Simulation summary

PET-OMAD-S (machine-learned potential) run on GeSi2 in Cm, -1% uniaxial strain along [010] finished: cell volume per atom = 21 Å³ per atom
DFT-PBEsol run on MoRu in P4/mmm finished: cell volume per atom = 14 Å³ per atom
PET-OMAD-S (machine-learned potential) run on InFeNP in Pmm2, ε_biax = -1.5% in the (001) plane finished: cell volume per atom = 15 Å³ per atom
DFT-PBEsol run on MnZnTe2 in P-4m2, ε_biax = +1.5% in the (001) plane finished: cell volume per atom = 29 Å³ per atom